[harmonic transition-state theory on rev-vdW-DF2] surface reaction SiHI3(ads) → SiI3(ads) + H(ads) on C49-TiSi2(021) with Si termination (lattice parameters a < c < b) (remark: this method missed its lab check on barriers; the surface itself rearranges; an adsorbate has partly split): log10 of the backward rate constant in s⁻¹ (300 °C, per site at unit coverages) = 0.7
[rev-vdW-DF2] substitutional Si on the W site next to Se vacancy in freestanding 2H-WSe2 monolayer (remark: not checked against measurements): binding energy (positive if they attract) (between neutral defects) = 1.29 eV
[r²SCAN] alpha-alumina, Zn–Zn defect pair (Zn_Al–Zn_Al), in its lowest form at each charge (remark: the supercell may bias an open shell's anisotropy; not checked against measurements): lowest principal value of the elastic dipole (positive if it expands the crystal) (charge -1, Fermi level at the valence band top) = 7.4 eV, middle principal value of the elastic dipole (positive if it expands the crystal) (charge -1, Fermi level at the valence band top) = 17.1 eV, highest principal value of the elastic dipole (positive if it expands the crystal) (charge -1, Fermi level at the valence band top) = 20.7 eV
[ωB97M-V//r²SCAN+rVV10] MgCp2 adsorbed on amorphous SiO2 with 4.1 OH per nm², coverage 0.69 per nm², intact (remark: the same calculation in r2SCAN+rVV10 missed its lab check; partly dissociated, with a bond stretched by over 18%; one small patch, and a learned potential made the glass; the surface is metastable, as it has a lower form): adsorption energy (negative if bound) = -1.12 eV
[r²SCAN] Ga on As's site near the interface of Al2O3 on cation-terminated In0.5Ga0.5As(001), 2.6 Å into the In0.5Ga0.5As from interface 1, the upper cation-terminated (001) face of In0.5Ga0.5As against Al2O3, at a site bonded to 2 Ga + 2 In, Fermi level at the VBM of In0.5Ga0.5As, against α-Ga and grey As (remark: one site in one model; includes a wider rearrangement of the stack; not converged with the cell's size; its depth differs with its charge; not checked against measurements): formation energy (charge +2) = 1.19 eV, formation energy (charge +1) = 1.53 eV
[HSE06] m-hafnium oxide, La–C defect pair (La_Hf–C_O), charge 0, spin 1/2, on the O site with 4 Hf at a mean 2.20 Å, about C1 symmetry, nucleus: O with 4 Hf at 2.20 to 2.22 Å, 2.7 Å from the atom with the most spin: net p spin on the atom (in its PAW sphere) = 0.009 electrons
[PBEsol] Ru_6/NH-TiN(111) (full NH layer on the next N sites), lowest form found, unreacted with the surface (remark: the same calculation in r2SCAN+rVV10 missed its lab check; the intact adatom is only metastable; rests on an intact structure that is metastable against reacting with the surface; an idealized termination): binding energy per atom against isolated adatoms (positive if bound) = 0.57 eV, energy to detach one atom as an isolated adatom = 1.61 eV
[HSE06] monoclinic ZrO2 in P21/c, Al on Zr's site next to Al on Zr's site, charge -1, spin 1/2, about C1 symmetry, nucleus: Zr with 7 O at 2.09 to 2.25 Å, 3.42 Å from the atom with the most spin (remark: this charge is never the stable one; the isotropic part is numerically unsure by about 3 MHz; the isotropic part lacks core polarization): isotropic ⁹¹Zr hyperfine coupling a = 2.56 MHz
[r²SCAN] aluminum at the coincidence-lattice interface between the (111) face of Ir and the (001) face of TiN, one solute atom per 1.02 nm², matched at 16:11 surface cells, rotated by 4.3°, TiN strained by 3.6% and 0.3% (remark: this method missed its lab check; an idealized interface, with no sites tried inside the TiN): Rice-Wang change in the work of separation per solute atom (negative if embrittling) (solute on the Ir fracture surface) = -0.29 eV, change in the work of separation per area (solute on the Ir fracture surface) = -0.05 J/m²
[r²SCAN with half a core hole] amorphous Ga-Zn mixed oxide with a molar Ga-to-Zn ratio of 1:2, O atom (neighbours Ga at 1.90 Å (which has 4 O), Ga at 2.00 Å (5 O), Zn at 2.03 Å (4 O), Zn at 2.09 Å (4 O)), defect-free, quenched sample 4, 1 eV broadening, energy scale calibrated to ZnO's measured peak (remark: such values missed their lab check; a learned potential made the glass): onset of the O K-edge absorption (where the cross-section reaches 0.25 Mb) = 532.38 eV, centroid of the O K-edge absorption (over 528 to 548 eV) = 539.26 eV, peak energy of the O K-edge absorption (1st of 3 peaks) = 534.5 eV, peak energy of the O K-edge absorption (2nd of 3 peaks) = 537.9 eV, peak energy of the O K-edge absorption (3rd of 3 peaks) = 540.7 eV
[r²SCAN+rVV10] antipolar orthorhombic (Pbca) HfO2 with N on 3.12% of the anion sites and F on 3.12% of the anion sites, stress-free, Hf32O60N2F2 cell: effective coordination number of Hf = 6.8, mean bond length of Hf = 2.136 Å, effective coordination number of O = 3.5, mean bond length of O = 2.133 Å, effective coordination number of F = 2.9, mean bond length of F = 2.238 Å
[PBEsol] Ru substituting for Ti at the coincidence interface of C54 TiSi2(001) with Ru(0001), one solute atom per 0.79 nm², matched at 1:3 surface cells, rotated by 29.9°, Ru strained by 2% and 1.4%, with a the shortest axis and c the longest (remark: the same calculation in r2SCAN missed its lab check; an idealized interface, with no sites tried inside the Ru; the conductor would break within itself first): Rice-Wang change in the work of separation per solute atom (negative if embrittling) (solute on the TiSi2 fracture surface) = -0.27 eV
[HSE06] cubic ordered Mg0.25Zn0.75Se in P-43m, Sb atom occupying a Zn lattice site (Sb_Zn), an ordered alloy, with the pure elements as reservoirs (remark: not checked against measurements): formation energy with Fermi level in mid gap = 2.81 eV, most stable charge with Fermi level in mid gap = 1 e, formation energy with Fermi level at valence band top (charge +3) = 1.02 eV, formation energy with Fermi level at valence band top (charge +2) = 1.04 eV, formation energy with Fermi level at valence band top (charge +1) = 1.49 eV, formation energy with Fermi level at valence band top (charge 0) = 3.45 eV
[CCSD(T)//ωB97X-D3(BJ)] gas-phase dissociative ionization e⁻ + SnMe3(NCO) → SnMe3⁺ + NCO + 2 e⁻ (remark: not checked against measurements): thermochemical threshold energy at 0 K = 10.64 eV
[RPBE//rev-vdW-DF2] NO adsorbed on the Hf/N termination of HfN(100) (remark: the same calculation in rev-vdW-DF2 missed its lab check on binding energies): harmonic free energy of adsorption at 10 Pa (200 °C) = -1.14 eV, harmonic free energy of adsorption at 10 Pa (300 °C) = -0.89 eV, harmonic free energy of adsorption at 10 Pa (400 °C) = -0.63 eV
[r²SCAN+rVV10] CO on the fluorinated (111) surface of bixbyite In2O3 carrying 10.1 F atoms per nm², coverage 0.56 per nm², intact (remark: one of several forms of this termination): deformation energy of the surface = 0.09 eV, deformation energy of the adsorbate = 0.00 eV, interaction energy of the deformed adsorbate and surface = -0.68 eV, nonlocal dispersion term of the adsorption energy = -0.13 eV, zero-point energy change on adsorption = 0.05 eV, highest harmonic wavenumber of the adsorbate = 2259 cm-1
[HSE06 on r²SCAN geometries] amorphous In-Ga-Zn oxide (In:Ga:Zn = 2:1:3), O atom (bonded to 1 In, 1 Ga and 1 Zn; 3.76 Å from the defect) at interstitial H (charge +1; as a hydroxyl; nearest metals Zn at 2.4 Å, In at 2.7 Å, In at 2.7 Å, Zn at 2.9 Å and Zn at 3.0 Å) (remark: such values missed their lab check; a learned potential made the glass): quadrupole coupling C_Q of ¹⁷O = 5.35 MHz
[HSE06] wurtzite gallium nitride in P63mc, vacancy–Cd defect pair (V_Ga–Cd_Ga), net spin 3 μB at charge -1 and 2 μB at charge -2 (remark: the spin is unsure; the pair isn't bound at some charges; such values missed their lab check): emission width at 0 K (hole capture at charge -2) = 0.34 eV
[HSE06] zircon-type hafnium silicate, P–La defect pair (P_Si–La_Hf), in its lowest form at each charge (remark: not checked against measurements): lowest principal value of the elastic dipole (positive if it expands the crystal) (charge -2, Fermi level at the valence band top) = 29.1 eV, middle principal value of the elastic dipole (positive if it expands the crystal) (charge -2, Fermi level at the valence band top) = 32.9 eV, highest principal value of the elastic dipole (positive if it expands the crystal) (charge -2, Fermi level at the valence band top) = 41.7 eV
[LAK ΔSCF on r²SCAN geometries] amorphous In-Zn mixed oxide with a molar In-to-Zn ratio of 2:1, In atom (with a share of the trapped electrons; neighbours O at 2.13, 2.13, 2.15 and 2.53 Å; nearest metal In at 2.84 Å; 2.26 Å from the defect) at an O vacancy holding one H (charge -1; as H on metal; the missing O was bonded to 4 In; nearest metals In at 2.0 Å, In at 2.2 Å, In at 2.3 Å, In at 2.6 Å and Zn at 3.5 Å) (remark: not checked against measurements; a learned potential made the glass; it may ionize in a larger cell; metals trap two of the electrons, and in HSE06 such forms are almost never as stable as charge +1; without the cell's charged background, about 0.2 eV higher per unit of positive charge): core-level In 3d binding-energy shift (relative to its element's mean in the defect-free film) = -0.30 eV
[RPBE//r²SCAN+rVV10] LaCl3 bulk phase in P63/m, etch reaction LaCl3(s) + NH3(g) → LaCl2(NH2)(g) + HCl(g) (remark: only r2SCAN+rVV10 has a lab check's verdict): overall reaction energy per atom removed = 2.80 eV
[HSE06 ΔSCF] ZrO2/SiO2 on Si(001), Si atom (bonded to 3 Si at 2.39 to 2.44 Å; 0.0 Å from the defect's centre; 0.2 Å into the Si from the Si/SiO2 interface at the channel's upper face) at a Si dangling bond (backed by three Si) (charge -1; 0.2 Å into the Si from the Si/SiO2 interface at the channel's upper face) in a stack (remark: atoms' shifts narrowly missed their lab check; one small model of the interface; the frozen core made Si's shifts 12% too large in test molecules): core-level Si 2p binding-energy shift (relative to the same atom without the defect) = -1.49 eV
[HSE06 (partly with r²SCAN force constants) + T-matrix and Boltzmann transport] rhombohedral indium gallium zinc oxide in R3m, Si atom occupying a Ga lattice site (Si_Ga), ordered model, charge +1, no free-carrier scattering, 1e20 defects/cm³ (remark: the same calculation in r2SCAN missed its lab check on dopants that give free carriers; the defect's scattering is probably a little low; the real, disordered material conducts heat much less well): mean phonon-defect scattering rate from the force-constant change alone (0.5 THz) = 0.0025 ns⁻¹
[HSE06] regular Si-O bond near the interface of amorphous SiO2 on β-Ga2O3(-201), 1.7 Å into the amorphous SiO2 from interface 1, total charge 0, reaction: Si-O + H2 → Si-H + H-O (remark: one path at one site in one model; the bonds that change differ from those named; an end point may not be fully relaxed; the reactants have a lower arrangement; not checked against measurements): reaction energy (final less initial state) = -0.50 eV
[r²SCAN] amorphous InGaZnO_x (In/Ga/Zn molar ratio 5/1/6), Zn atom (bonded to 5 O at 1.98 to 2.21 Å), defect-free, quenched sample 5 (remark: such values missed their lab check; a learned potential made the glass): quadrupole coupling C_Q of ⁶⁷Zn = -18.2 MHz, field-gradient asymmetry η = 0.70
[PBEsol] polar orthorhombic (Pca21) HfO2 with La on 6.25% of the cation sites and compensating vacancies on 1.56% of the O sites, (111) film at +3% biaxial strain, one quasi-random Hf30La2O63 cell, uniform polarization reversal with oxygen crossing the cation planes, through Pbcm (remark: the same calculation in r2SCAN+rVV10 missed its lab check; real films switch at far lower fields): intrinsic coercive field from the path's steepest slope (forward) = 19.7 MV/cm, intrinsic coercive field from the path's steepest slope (backward) = 18.7 MV/cm
[PW6B95-D3(BJ)//ωB97X-D3(BJ)] the product complex of the gas-phase abstraction WBr5 + GeH3 → WBr4 + GeH3Br, triplet (remark: not checked against measurements; strong spin-orbit coupling is left out): enthalpy at 298 K relative to the separated reactants = -194.4 kJ/mol
[r²SCAN on HSE06 geometries] ordered Hf0.5Zr0.5O2 in Pc, W–Al defect pair (W_Hf–Al_Hf), polar orthorhombic phase, Hf and Zr in alternate (001) planes, charge -2, spin 3/2, about C1 symmetry, nucleus: O with 1 Zr at 2.11 Å, 1 W at 2.13 Å and 1 Hf at 2.14 Å, 2.13 Å from the atom with the most spin: net spin on the atom (in its Voronoi cell) = 0.095 electrons
[PBEsol on HSE06 geometries] 3C-SiC in F-43m, Ir on Si's site, 3C polytype, charge 0, spin 1/2, about Cs symmetry, nucleus: Ir with 4 C at 1.99 to 2.00 Å, part of the defect and with the most spin (remark: transition-metal guests' couplings missed their lab check; probably depends on the cell's size; much of the isotropic part may be the PAW potential's error; the PAW potential made test molecules' isotropic parts too large; the orbital term is left out, and may be large; the isotropic part lacks core polarization): isotropic ¹⁹³Ir hyperfine coupling a = -3.96 MHz
[r²SCAN with HSE06 band edges] magnesium aluminate spinel in Fd-3m, Ag atom occupying a Mg lattice site (Ag_Mg), in the growth that favours it most, with chemical potentials relative to the elements of 0 eV for Ag and -5.14 eV for Mg (remark: not checked against measurements): formation energy with Fermi level at valence band top (charge +2) = -0.11 eV, formation energy with Fermi level at valence band top (charge +1) = 0.74 eV, formation energy with Fermi level at valence band top (charge 0) = 2.40 eV, formation energy with Fermi level at valence band top (charge -1) = 5.31 eV, formation energy with Fermi level in mid gap = 1.71 eV
[r²SCAN ΔSCF] amorphous InGaZnO_x (In/Ga/Zn molar ratio 1/4/1), O atom (neighbours Ga at 1.84 Å (which has 4 O), Ga at 1.87 Å (4 O), Ga at 1.88 Å (4 O); 2.55 Å from the defect) at an O vacancy (charge 0; the missing O was bonded to 3 Ga; nearest metals Ga at 1.4 Å, Ga at 1.7 Å, Ga at 2.4 Å, Ga at 3.5 Å and In at 3.6 Å) (remark: not checked against measurements; a learned potential made the glass): core-level O 1s binding-energy shift (relative to its element's mean in the defect-free film) = 0.91 eV
[HSE06 on r²SCAN geometries] amorphous In-Ga-Zn oxide (In:Ga:Zn = 2:1:1), H on metal at an O vacancy holding one H (charge -1; with two electrons trapped on metals) (remark: such values missed their lab check, which had only other elements; a learned potential made the glass; most sites may ionize in a larger cell; some sites aren't minima in HSE06; some sites include a lasting rearrangement of the glass; most sites are probably less stable than at charge +1): size of the quadrupole coupling C_Q of ²H (mean over the 5 sites where it's bonded to 1 In and 1 Ga) = 0.069 MHz, size of the quadrupole coupling C_Q of ²H (mean over the 7 sites where it's bonded to 1 In and 1 Zn) = 0.061 MHz, size of the quadrupole coupling C_Q of ²H (mean over the 3 sites where it's bonded to 1 In and 2 Zn) = 0.042 MHz